Calculated properties

At the OFR2 level, BaSr2Mg (space group P4mm) (on the lattice of BaSr2Zn) shows a mean density of states in a window of roughly ±0.2 eV centred on E$_{F}$ of 1.135 states/eV per atom and a mean Fermi speed of 2.430 10⁵ m/s. At the HSE06 level, ZrSi2-type hafnium disilicide shows a mean density of states in a window of roughly ±0.2 eV centred on E$_{F}$ of 0.241 states/eV per atom. At the PBEsol level, Ba$_{4}$N$_{2}$FCl (space group #166) shows a theoretical lowest direct bandgap of 0.897 eV. According to r2SCAN, Pb$_{2}$MgSSe$_{2}$ (space group #44) (-0.75% [100] uniaxial strain) has a strain energy E$_{s}$ of 0.338 meV per atom and an applied uniaxial stress (σ > 0 for tension) of -0.568 GPa. At the AM05 level, InSnF$_{5}$ (space group #71) (under biaxial strain of +0.75% in the (001) plane) shows an atomic volume of 21.0 Å³/atom. At the r²SCAN+SOC level, C2Si3 (space group Imm2) shows a mean density of states in a window of roughly ±0.2 eV centred on E$_{F}$ of 0.283 states/eV per atom. At the PBEsol level, Mo2RhNi (space group Pmmm) (remark: without LO-TO splitting) shows a highest optical phonon frequency at Γ of 246 cm⁻¹. At the SevenNet-0 (machine-learned potential) level, LaLu$_{3}$Se$_{4}$F$_{4}$ (space group #44) shows a Hill-averaged shear modulus G$_{H}$ of 37.32 GPa, a Hill-averaged Young's modulus of 98.25 GPa, a Poisson's ratio (Hill) of 0.316, a polycrystalline longitudinal elastic wave velocity v$_{l}$ of 4.195 km/s, an aggregate shear-wave velocity V$_{S}$ of 2.175 km/s and a Debye temperature from elastic constants of 273.9 K. At the PBEsol on HSE06 bands+SOC level, orthorhombic Ga2Se3 (space group Imm2) shows an orientation-averaged electron mobility at 300 K of 490.1 cm² V⁻¹ s⁻¹ and a directionally averaged hole mobility at 300 K of 19.86 cm² V⁻¹ s⁻¹. In the lab, Ga2Se3 (α, F-43m) shows an electron mobility of 10 cm²/(V s) and a hole mobility of 10 cm²/(V s) (300 K, p-type). According to HISS, Pd$_{10}$ZnCd (space group #12) has an atomic volume of 15.1 Å³/atom. At the N12 level, Ga2InAsSb2 (space group Imm2) (+1.5% uniaxial strain along [001]) shows a frequency of the lowest Γ-point optical mode (negative values denote imaginary frequencies) of 49.22 cm⁻¹. According to PBEsol, Pd$_{5}$Ag$_{4}$ (space group #139) has a bulk modulus K of 163 GPa. At the r2SCAN level, GaAl$_{7}$N$_{4}$Sb$_{4}$ (space group #160) shows an atomic volume of 17.8 Å³/atom. At the PBEsol level, Mg2SeTe (space group P4/mmm) shows a C33 of 113.2 GPa, a C44 of 34.53 GPa, a Poisson's ratio (Hill) of 0.228, a polycrystalline longitudinal elastic wave velocity v$_{l}$ of 4.814 km/s, an aggregate shear-wave velocity V$_{S}$ of 2.859 km/s and a Debye temperature from elastic constants of 330.8 K. According to TM, ZnSn (space group #12) has a mean density of states in a window of roughly ±0.2 eV centred on E$_{F}$ of 0.380 states/eV per atom. According to PBEsol, Ti$_{2}$TaGe (space group #225) has a bulk modulus K of 160 GPa. According to PBEsol, NiGaF$_{6}$ (space group #148) has a mean density of states in a window of roughly ±0.2 eV centred on E$_{F}$ of 0.484 states/eV per atom, a spin polarization near the Fermi level of 99.82 % and a maximum spin magnetic moment on a single atom of 0.803 μB. According to r2SCAN, RbLi2InBr5Cl (space group No. 1) (under 1 GPa pressure) has a frequency of the lowest Γ-point optical mode (negative values denote imaginary frequencies) of 43.39 cm⁻¹, an average electronic part of the relative permittivity of 2.900 and an orientationally averaged refractive index in the long-wavelength limit of 1.703. At the PBEsol level, BaAgZn$_{2}$Ga (space group #44) shows an atomic volume of 21.8 Å³/atom. According to DD-r²SCANH+SOC, Ba$_{3}$P$_{2}$O$_{8}$ (space group #166) has a theoretical band-gap energy of 8.81 eV. At the r²SCAN+D3(BJ) level, bismuth oxyselenide (Bi$_{2}$O$_{2}$Se) (space group #139) (+1% [100] uniaxial strain, lateral dimensions fixed) shows a theoretical band-gap energy of 0.78 eV. At the HSE06+D3(BJ) level, SnSSe (space group P63mc) shows a frequency of the lowest Γ-point optical mode (negative values denote imaginary frequencies) of 31.06 cm⁻¹. According to PBEsol, ilmenite-type magnesium metatitanate (-3.6% [1-100] uniaxial strain) has a theoretical band-gap energy of 3.45 eV. Experiment gives unstrained MgTiO3 (geikielite, R-3) a band gap of 3.7 eV. According to BLYP, PdNi$_{2}$Tl (space group #123) has an atomic volume of 15.9 Å³/atom.